First-principles data

1. amorphous HfO2 with 6.7×10¹⁴ OH/cm², reaction Hf(NMe2)4 → HfC8H24N4(H)* (in which the surface's O-H bond parts, with what it took from the surface in brackets; Hf(NMe2)4 = tetrakis(dimethylamido)hafnium) at a full inhibitor layer of butyl(dimethylamino)dimethylsilane (bound by SiMe2(nBu)(NMe2) + H* → SiC6H15* + C2H7N; 2.5 per nm²), 1.19 nm² cell, gas at 10 Pa: transition-state theory on HSE06-D3(BJ)//r2SCAN+rVV10 (remark: not checked against measurements; one patch of a glass that a learned potential made; with estimated vibrations) Arrhenius parameter E_a for the rate constant from the adsorbed state at 250 °C 1.50 eV, log10 of the rate constant from the adsorbed state in s⁻¹ at 250 °C -4.6, log10 of the gross forward rate per site in s⁻¹ at 250 °C, not corrected for the reverse reaction -12.6
2. pristine (100) surface of TiN, reaction [C2H5S2]* + Ru(tmm)(CO)3 → [C2H5S2]Ru(tmm)(CO)2* + CO (Ru(tmm)(CO)3 = tricarbonyl(trimethylenemethane)ruthenium) at a full inhibitor layer of 1,2-ethanedithiol (bound by ethanedithiol → C2H5S2* + ½ H2; 3.4 per nm²), less one molecule per cell,, 1.78 nm² cell: r2SCAN+rVV10 (remark: an unconfirmed saddle; the reference layer relaxed to a lower form) Bader net atomic charge of the reacting S at the saddle point -0.50 e, Bader net atomic charge of the reacting Ru at the saddle point 0.88 e, Bader net atomic charge of the reacting C at the saddle point 1.10 e